Calculated properties

According to r2SCAN+rVV10, MoF6 adsorbed on a full inhibitor layer of ethanol (bound by EtOH → C2H5O* + ½ H2; 6.7 per nm²), less one molecule per cell, on clean tungsten (110) surface (lateral cell area: 1.48 nm²) (remark: the adsorbed precursor is ionized, so this holds only at about one per cell; the reference layer relaxed to a lower form) has a shortest distance from the molecule's F to an inhibitor's H of 2.19 Å, a vertical distance of the precursor's Mo above the undisturbed layer's highest heavy atom of 1.7 Å and a net Bader charge of the adsorbed molecule of -0.96 e.